Computed values

| formula | system | functional | remark | result |
|---|---|---|---|---|
| the gas-phase dissociation OCH3 → HCHO + H | parent molecule: methoxy radical | ωB97M-V//ωB97X-D3(BJ) | not checked against measurements | bond dissociation energy at 0 K 0.95 eV |
| amorphous phase of In-Ga-Zn-O with 4:2:3 cation stoichiometry | O atom (bonded to 3 In and 1 Zn; 3.35 Å from the defect) at an O vacancy holding one H (charge +1; as H on metal; the missing O was bonded to 1 In, 1 Ga and 2 Zn; nearest metals Zn at 1.8 Å, Zn at 2.1 Å, In at 2.5 Å, Ga at 2.9 Å and Zn at 3.4 Å) | r2SCAN meta-GGA | not checked against measurements; a learned potential made the glass; without the cell's charged background, about 0.2 eV higher per unit of positive charge; with the core hole its sign may differ | initial-state O 1s core-level binding energy shift relative to the O average in the defect-free film -0.13 eV; O 1s binding energy shift in the initial-state approximation, relative to the same atom without the defect 0.02 eV |